First-principles data

With PBE0-D4//rev-vdW-DF2, we obtain for gaseous Ga2(C5H4N)2(Me)4 in the saturated vapor over solid Ga2(C5H4N)2(Me)4 (C5H4N has SMILES [c-]1ccccn1) (molecular crystal, space group C2/c, 4 formula units per primitive cell, an ordered model of a disordered crystal) (remark: the same calculation in rev-vdW-DF2 missed its lab check on differences between like compounds; melting and decomposition are ignored; this method overstates metal-organics' vapor pressures, on average over tenfold) an amount fraction at the temperature at which the equilibrium vapour pressure is 1 Torr of 1.